Relaxed structures from a DFT study of Nb on W's site at the 1/2⟨111⟩ 71° mixed dislocation in W (Im-3m)

They can include metastable forms and reference structures, such as a clean host or a free molecule. Learned potentials proposed many of the starting structures, and made any amorphous part.

The defect in the dipole's cell (NbW608), relaxed in PBEsol with the first 417 atoms held:
609
Lattice="37.532 0 -0.4553 1.2473 31.2353 0.4388 0 0 8.1959" pbc="T T T"
W 36.922 8.81 -0.157
W 33.022 10.916 -0.154
W 36.726 13.341 -0.213
W 37.208 4.397 -0.07
W 25.363 6.362 -0.116
W 33.159 6.452 -0.11
W 17.566 6.561 -0.118
W 29.231 8.595 -0.12
W 21.526 8.669 -0.101
W 25.385 10.83 -0.106
W 17.797 11.057 -0.054
W 29.192 13.066 -0.135
W 21.614 13.177 -0.065
W 37.399 0.061 0.01
W 13.908 8.953 -0.039
W 6.756 9.249 0.12
W 10.371 11.446 0.058
W 6.653 13.708 0.131
W 2.994 11.273 0.212
W 3.523 6.744 0.343
W 3.838 2.419 0.469
W 7.911 0.322 0.568
W 7.907 4.784 0.565
W 15.943 0.062 0.672
W 11.978 2.424 0.666
W 35.546 11.012 0.735
W 35.432 15.554 0.689
W 16.131 4.413 0.751
W 27.957 6.356 0.797
W 20.171 6.474 0.792
W 35.771 6.537 0.798
W 12.288 6.76 0.789
W 24.091 8.611 0.802
W 31.803 8.641 0.783
W 16.423 8.842 0.838
W 27.934 10.818 0.79
W 20.313 10.959 0.836
W 24.13 13.098 0.822
W 31.718 13.124 0.751
W 27.919 15.289 0.785
W 35.968 2.169 0.872
W 12.826 11.303 0.92
W 16.62 13.393 0.892
W 20.399 15.504 0.876
W 16.709 17.959 0.935
W 9.076 9.259 1.008
W 9.16 13.718 0.997
W 12.926 15.843 0.955
W 9.161 18.182 1.005
W 5.337 20.39 1.029
W 12.977 20.359 0.983
W 1.452 22.523 1.033
W 16.852 22.491 0.982
W 9.16 22.655 1.008
W 13.052 24.835 1.013
W 5.264 24.85 1.003
W 9.16 27.111 1.008
W 5.193 29.272 0.968
W 13.122 29.267 1.047
W 5.451 11.428 1.072
W 1.678 13.475 1.123
W 5.385 15.907 1.051
W 1.591 18.018 1.079
W 1.912 8.925 1.174
W 2.36 4.516 1.311
W 6.277 6.861 1.318
W 2.561 0.18 1.399
W 6.558 2.53 1.437
W 10.575 0.283 1.526
W 37.806 20.226 1.523
W 14.682 2.297 1.61
W 10.719 4.663 1.593
W 34.229 13.221 1.635
W 37.92 15.684 1.569
W 18.784 4.309 1.671
W 34.549 4.293 1.742
W 22.768 6.404 1.702
W 30.556 6.389 1.712
W 14.949 6.658 1.708
W 26.66 8.584 1.707
W 18.968 8.748 1.732
W 34.368 8.715 1.682
W 30.483 10.849 1.685
W 22.843 10.88 1.731
W 26.659 13.057 1.709
W 30.436 15.331 1.663
W 11.452 9.096 1.848
W 15.3 11.17 1.795
W 19.111 13.28 1.779
W 22.894 15.396 1.759
W 15.421 15.735 1.838
W 19.2 17.846 1.822
W 7.911 11.514 1.931
W 11.654 13.638 1.864
W 7.902 15.95 1.929
W 11.69 18.141 1.892
W 15.507 20.279 1.878
W 7.886 20.421 1.924
W 4.017 22.598 1.932
W 11.729 22.629 1.912
W 15.649 24.765 1.923
W 7.863 24.883 1.917
W 3.912 27.032 1.891
W 11.777 27.084 1.933
W 7.839 29.327 1.903
W 4.376 9.074 2.019
W 4.16 13.613 1.998
W 4.102 18.114 1.963
W 15.78 29.173 1.978
W 0.517 11.131 2.072
W 0.861 6.637 2.158
W 5.245 0.282 2.342
W 1.129 2.289 2.257
W 5.096 4.655 2.27
W 9.261 2.533 2.429
W 13.256 0.18 2.469
W 17.369 2.176 2.541
W 9.531 6.867 2.54
W 36.726 13.341 2.519
W 32.94 15.429 2.542
W 36.627 17.897 2.471
W 13.451 4.529 2.555
W 25.363 6.362 2.616
W 33.159 6.452 2.622
W 17.566 6.561 2.614
W 29.231 8.595 2.612
W 21.526 8.669 2.631
W 36.922 8.81 2.575
W 25.385 10.83 2.626
W 33.022 10.916 2.578
W 29.192 13.066 2.597
W 25.4 15.314 2.639
W 37.399 0.061 2.742
W 37.208 4.397 2.662
W 13.908 8.953 2.693
W 17.797 11.057 2.678
W 21.614 13.177 2.667
W 14.137 13.515 2.74
W 17.91 15.619 2.723
W 10.371 11.446 2.79
W 10.42 15.925 2.807
W 14.206 18.062 2.78
W 6.628 18.173 2.849
W 18.023 20.182 2.768
W 10.435 20.409 2.82
W 6.588 22.644 2.835
W 14.294 22.57 2.815
W 2.66 24.786 2.824
W 10.456 24.877 2.831
W 6.541 27.09 2.815
W 2.529 29.18 2.769
W 10.478 29.326 2.844
W 6.756 9.249 2.852
W 2.994 11.273 2.944
W 6.653 13.708 2.863
W 2.88 15.809 2.904
W 2.798 20.323 2.869
W 14.401 27.02 2.856
W 3.523 6.744 3.075
W 3.838 2.419 3.201
W 7.911 0.322 3.3
W 7.907 4.784 3.297
W 15.943 0.062 3.404
W 11.978 2.424 3.398
W 35.432 15.554 3.421
W 16.131 4.413 3.483
W 27.957 6.356 3.529
W 20.171 6.474 3.524
W 35.771 6.537 3.53
W 12.288 6.76 3.521
W 24.091 8.611 3.534
W 31.803 8.641 3.515
W 27.934 10.818 3.522
W 35.546 11.012 3.467
W 31.718 13.124 3.483
W 27.919 15.289 3.517
W 35.968 2.169 3.604
W 16.423 8.842 3.57
W 20.313 10.959 3.568
W 24.13 13.098 3.554
W 16.62 13.393 3.624
W 20.399 15.504 3.608
W 9.076 9.259 3.741
W 12.826 11.303 3.652
W 9.16 13.718 3.729
W 12.926 15.843 3.687
W 16.709 17.959 3.667
W 9.161 18.182 3.737
W 12.977 20.359 3.715
W 16.852 22.491 3.714
W 9.16 22.655 3.74
W 13.052 24.835 3.745
W 5.264 24.85 3.735
W 9.16 27.111 3.74
W 5.193 29.272 3.7
W 5.451 11.428 3.804
W 5.385 15.907 3.783
W 1.591 18.018 3.811
W 5.337 20.39 3.761
W 1.452 22.523 3.765
W 13.122 29.267 3.779
W 1.912 8.925 3.906
W 1.678 13.475 3.855
W 2.36 4.516 4.043
W 6.277 6.861 4.05
W 2.561 0.18 4.131
W 6.558 2.53 4.169
W 10.576 0.283 4.258
W 14.682 2.297 4.342
W 10.719 4.663 4.325
W 37.92 15.684 4.301
W 37.806 20.226 4.255
W 18.784 4.309 4.403
W 22.768 6.404 4.434
W 30.556 6.389 4.444
W 14.949 6.658 4.44
W 26.66 8.584 4.439
W 34.368 8.715 4.414
W 30.483 10.849 4.417
W 26.659 13.057 4.441
W 34.229 13.221 4.367
W 30.436 15.331 4.395
W 34.549 4.293 4.474
W 18.968 8.748 4.464
W 22.843 10.88 4.463
W 15.3 11.17 4.526
W 19.111 13.28 4.511
W 22.894 15.396 4.491
W 11.452 9.096 4.58
W 11.655 13.638 4.596
W 15.421 15.735 4.57
W 19.2 17.846 4.554
W 11.69 18.141 4.624
W 15.507 20.279 4.61
W 11.729 22.629 4.644
W 7.863 24.883 4.649
W 3.912 27.032 4.623
W 7.839 29.327 4.635
W 7.911 11.514 4.663
W 4.16 13.613 4.73
W 7.902 15.95 4.661
W 4.102 18.114 4.695
W 7.886 20.421 4.656
W 4.017 22.598 4.664
W 15.649 24.765 4.655
W 11.777 27.084 4.665
W 15.78 29.173 4.71
W 4.376 9.074 4.751
W 0.517 11.131 4.804
W 0.861 6.637 4.89
W 1.129 2.289 4.989
W 5.096 4.655 5.002
W 5.245 0.282 5.074
W 13.256 0.18 5.201
W 9.261 2.533 5.161
W 36.627 17.897 5.203
W 17.369 2.176 5.273
W 13.451 4.529 5.287
W 25.363 6.362 5.348
W 17.566 6.561 5.346
W 9.53 6.866 5.272
W 29.231 8.595 5.344
W 36.922 8.81 5.307
W 33.022 10.916 5.31
W 29.192 13.066 5.329
W 36.726 13.341 5.251
W 32.94 15.429 5.274
W 37.207 4.397 5.394
W 33.159 6.452 5.354
W 21.526 8.669 5.363
W 13.908 8.953 5.425
W 25.385 10.83 5.358
W 17.797 11.057 5.41
W 21.614 13.177 5.399
W 25.4 15.314 5.371
W 37.399 0.061 5.474
W 10.371 11.446 5.522
W 14.137 13.515 5.472
W 17.91 15.619 5.455
W 10.42 15.925 5.539
W 14.206 18.062 5.511
W 18.023 20.182 5.5
W 14.294 22.57 5.547
W 6.541 27.09 5.547
W 2.529 29.18 5.501
W 6.756 9.249 5.584
W 6.653 13.708 5.595
W 2.88 15.809 5.636
W 6.628 18.173 5.581
W 2.798 20.323 5.601
W 10.435 20.409 5.552
W 6.588 22.644 5.567
W 2.66 24.786 5.556
W 10.456 24.877 5.563
W 14.401 27.02 5.588
W 10.478 29.326 5.576
W 2.994 11.273 5.676
W 3.523 6.744 5.807
W 3.838 2.419 5.933
W 7.911 0.322 6.032
W 7.907 4.784 6.029
W 15.943 0.062 6.136
W 11.978 2.424 6.13
W 16.131 4.413 6.215
W 31.803 8.641 6.246
W 35.546 11.012 6.199
W 31.718 13.124 6.215
W 27.919 15.289 6.249
W 35.432 15.554 6.153
W 35.968 2.169 6.336
W 27.957 6.356 6.261
W 20.171 6.474 6.256
W 35.771 6.537 6.262
W 12.288 6.76 6.253
W 24.091 8.611 6.266
W 16.423 8.842 6.302
W 27.934 10.818 6.254
W 20.313 10.959 6.3
W 24.13 13.098 6.286
W 20.399 15.504 6.34
W 12.826 11.303 6.384
W 16.62 13.393 6.356
W 12.926 15.843 6.419
W 16.709 17.959 6.399
W 12.977 20.359 6.447
W 16.852 22.491 6.446
W 5.193 29.272 6.432
W 9.076 9.26 6.472
W 5.451 11.428 6.536
W 9.16 13.718 6.46
W 5.385 15.907 6.515
W 1.591 18.018 6.543
W 9.161 18.182 6.469
W 5.337 20.39 6.493
W 1.452 22.523 6.497
W 9.16 22.655 6.472
W 13.052 24.835 6.477
W 5.264 24.85 6.467
W 9.16 27.111 6.472
W 13.122 29.267 6.511
W 1.912 8.925 6.638
W 1.678 13.475 6.587
W 2.36 4.516 6.775
W 6.277 6.861 6.782
W 2.561 0.18 6.863
W 6.558 2.53 6.901
W 10.575 0.283 6.99
W 37.92 15.684 7.033
W 37.806 20.226 6.987
W 14.682 2.297 7.074
W 18.784 4.309 7.135
W 10.719 4.663 7.057
W 34.368 8.715 7.146
W 30.483 10.849 7.149
W 34.229 13.221 7.099
W 30.436 15.331 7.127
W 34.549 4.293 7.206
W 22.768 6.404 7.166
W 30.556 6.389 7.176
W 14.949 6.658 7.172
W 26.66 8.584 7.171
W 18.968 8.748 7.196
W 22.843 10.88 7.195
W 26.659 13.057 7.173
W 19.111 13.28 7.243
W 22.894 15.396 7.223
W 11.452 9.096 7.312
W 15.3 11.17 7.259
W 11.654 13.638 7.328
W 15.421 15.735 7.302
W 19.2 17.846 7.286
W 15.507 20.279 7.342
W 7.911 11.514 7.395
W 7.902 15.95 7.393
W 4.102 18.114 7.427
W 11.69 18.141 7.356
W 7.886 20.421 7.388
W 4.017 22.598 7.396
W 11.729 22.629 7.376
W 15.649 24.765 7.387
W 7.863 24.883 7.381
W 3.912 27.032 7.355
W 11.777 27.084 7.397
W 15.78 29.173 7.442
W 7.839 29.327 7.367
W 4.376 9.074 7.483
W 0.517 11.131 7.536
W 4.16 13.613 7.462
W 0.861 6.637 7.622
W 1.129 2.289 7.721
W 5.096 4.655 7.734
W 5.245 0.282 7.806
W 13.256 0.18 7.933
W 9.261 2.532 7.893
W 36.627 17.897 7.935
W 17.369 2.176 8.005
W 13.451 4.529 8.019
W 9.531 6.866 8.004
W 32.94 15.429 8.006
W 25.4 15.314 8.103
W 14.137 13.515 8.204
W 17.91 15.619 8.187
W 14.206 18.062 8.244
W 18.023 20.182 8.232
W 2.529 29.18 8.234
W 10.42 15.925 8.271
W 6.628 18.173 8.313
W 2.798 20.323 8.333
W 10.435 20.409 8.284
W 6.588 22.644 8.299
W 14.294 22.57 8.279
W 2.66 24.786 8.288
W 10.456 24.877 8.295
W 14.401 27.02 8.32
W 6.541 27.09 8.279
W 10.478 29.326 8.308
W 2.88 15.809 8.368
W 25.342 1.911 -0.131
W 33.29 2.059 -0.054
W 29.279 4.148 -0.1
W 21.42 4.219 -0.142
W 26.226 24.345 0.17
W 22.357 26.712 0.158
W 22.562 31.06 0.243
W 26.55 28.71 0.286
W 30.577 30.956 0.376
W 30.745 26.585 0.453
W 34.695 28.952 0.458
W 35.305 20.107 0.642
W 34.966 24.601 0.557
W 20.04 2.067 0.735
W 31.661 17.626 0.716
W 31.447 22.165 0.691
W 27.98 1.91 0.812
W 24.043 4.155 0.781
W 31.907 4.207 0.823
W 27.91 19.723 0.783
W 24.166 17.601 0.85
W 20.519 20.069 0.919
W 24.368 22.145 0.87
W 20.863 24.58 1.005
W 1.272 26.945 0.972
W 17.035 26.93 1.043
W 25.086 26.576 1.118
W 21.133 28.945 1.103
W 25.244 30.954 1.185
W 29.268 28.708 1.284
W 33.261 31.061 1.318
W 29.573 24.375 1.403
W 33.466 26.724 1.406
W 37.385 29.071 1.387
W 33.912 22.312 1.538
W 37.583 24.701 1.461
W 34.143 17.763 1.59
W 30.371 19.81 1.641
W 22.698 1.972 1.666
W 30.627 1.967 1.748
W 26.66 4.127 1.706
W 26.661 17.521 1.717
W 26.746 21.974 1.708
W 22.993 19.935 1.794
W 19.396 22.396 1.876
W 23.514 24.479 1.925
W 19.684 26.827 1.962
W 23.834 28.816 2.046
W 19.876 31.178 2.042
W 27.909 30.915 2.147
W 27.912 26.447 2.17
W 36.148 26.842 2.33
W 31.989 28.824 2.251
W 35.954 31.178 2.25
W 36.432 22.427 2.416
W 32.309 24.492 2.375
W 32.828 19.965 2.501
W 25.341 1.912 2.601
W 29.279 4.149 2.632
W 21.42 4.219 2.59
W 29.167 17.53 2.582
W 29.067 21.988 2.593
W 33.29 2.06 2.677
W 21.683 17.724 2.706
W 25.448 19.793 2.657
W 21.909 22.285 2.754
W 18.252 24.678 2.832
W 26.266 24.366 2.9
W 22.359 26.711 2.89
W 18.449 29.064 2.904
W 26.555 28.706 3.015
W 22.562 31.061 2.974
W 30.576 30.957 3.108
W 30.736 26.584 3.182
W 34.695 28.952 3.19
W 34.965 24.601 3.288
W 31.661 17.625 3.448
W 35.305 20.107 3.374
W 31.448 22.164 3.424
W 27.98 1.91 3.544
W 20.039 2.067 3.467
W 24.043 4.155 3.513
W 27.91 19.724 3.515
W 31.907 4.207 3.555
W 24.166 17.601 3.582
W 24.366 22.143 3.601
W 20.519 20.069 3.652
W 20.865 24.58 3.738
W 1.272 26.945 3.704
W 25.088 26.577 3.846
W 17.035 26.93 3.775
W 21.134 28.945 3.835
W 25.242 30.957 3.916
W 29.266 28.708 4.011
W 29.563 24.371 4.132
W 33.469 26.724 4.137
W 37.386 29.071 4.119
W 33.261 31.061 4.05
W 37.584 24.701 4.193
W 34.143 17.763 4.322
W 33.912 22.312 4.271
W 22.698 1.972 4.398
W 26.66 4.127 4.438
W 26.661 17.521 4.449
W 30.372 19.809 4.373
W 26.743 21.978 4.438
W 30.627 1.967 4.48
W 22.993 19.936 4.527
W 19.396 22.396 4.608
W 23.519 24.476 4.652
W 19.685 26.827 4.694
W 23.834 28.819 4.775
W 19.876 31.178 4.774
W 27.912 26.448 4.86
W 27.908 30.915 4.877
W 31.988 28.821 4.98
W 35.954 31.179 4.982
W 36.432 22.428 5.148
W 32.313 24.494 5.103
W 36.149 26.842 5.062
W 32.828 19.964 5.233
W 25.341 1.912 5.333
W 21.42 4.219 5.322
W 29.167 17.53 5.314
W 29.065 21.984 5.323
W 33.29 2.059 5.41
W 29.279 4.148 5.364
W 21.683 17.724 5.438
W 25.448 19.793 5.388
W 21.909 22.285 5.486
W 26.257 24.369 5.629
W 18.252 24.678 5.563
W 22.362 26.712 5.621
W 18.45 29.064 5.636
W 26.552 28.706 5.742
W 22.562 31.061 5.707
W 30.575 30.954 5.84
W 30.738 26.583 5.911
W 34.696 28.952 5.922
W 34.966 24.601 6.02
W 35.305 20.107 6.106
W 20.04 2.067 6.199
W 24.043 4.155 6.245
W 31.661 17.625 6.18
W 27.909 19.723 6.247
W 31.447 22.165 6.155
W 27.98 1.909 6.276
W 31.907 4.207 6.287
W 24.166 17.601 6.314
W 24.367 22.145 6.334
W 20.52 20.069 6.384
W 1.272 26.945 6.436
W 20.864 24.58 6.469
W 17.035 26.93 6.507
W 25.079 26.578 6.576
W 21.133 28.945 6.566
W 25.242 30.956 6.649
W 29.269 28.712 6.74
W 33.261 31.06 6.782
W 29.604 24.351 6.863
W 37.584 24.701 6.925
W 33.471 26.724 6.868
W 37.385 29.071 6.851
W 33.911 22.313 7.002
W 22.698 1.971 7.13
W 34.143 17.763 7.055
W 30.371 19.81 7.105
W 30.627 1.967 7.212
W 26.66 4.127 7.17
W 26.66 17.521 7.181
W 26.745 21.975 7.168
W 22.994 19.936 7.259
W 19.396 22.396 7.34
W 23.514 24.479 7.386
W 19.685 26.827 7.426
W 23.834 28.817 7.509
W 19.876 31.178 7.506
Nb 27.912 26.44 7.612
W 27.909 30.914 7.61
W 31.989 28.822 7.713
W 35.954 31.178 7.714
W 32.314 24.494 7.838
W 36.148 26.842 7.795
W 36.432 22.428 7.88
W 29.168 17.53 8.046
W 32.827 19.965 7.965
W 25.449 19.794 8.121
W 29.066 21.985 8.059
W 21.683 17.724 8.17
W 21.91 22.286 8.218
W 18.252 24.678 8.295
W 18.449 29.064 8.368
